Calculated properties

According to DD-PBE0 on HSE06 geometries, the V$_{Si}$–P$_{Si}$ pair in 4H-SiC (P6$_{3}$mc) (4H polytype, charge -2, spin 1/2, on the hexagonal site of Si and the quasi-cubic site of Si, about C1 symmetry, nucleus: C with 3 Si at 1.83 Å, with the most spin) has an isotropic HFCC for ¹³C of 100 MHz, a ¹³C anisotropic hyperfine parameter b (A∥ = a + 2b) of 53.4 MHz and a net spin within the atom's Voronoi cell of 0.604 electrons.